compound	space group	method	atomic volume [Å3/atom]
ordered Mg<sub>2</sub>In<sub>2.5</sub>Ga<sub>0.5</sub>	P-1, #2	r2SCAN+rVV10	22.2